DFT results

one sulfur atom introduced into the amorphous Ti₃₅Al₁₅N₅₀ structure, in one cell, at the most stable site, with nearby atoms Al 2.33, Ti 2.46, Ti 2.50, Ti 2.55, Ti 2.57, Ti 2.69 Å away, without zero-point energy / PBEsol on rescaled r2SCAN geometries (remark: not checked against measurements; a most stable site has a host atom moved to another place, and a lower one may have been missed; a learned potential made the glass) / energy change per atom on dissolving from triplet S₂ gas into the most stable site -2.34 eV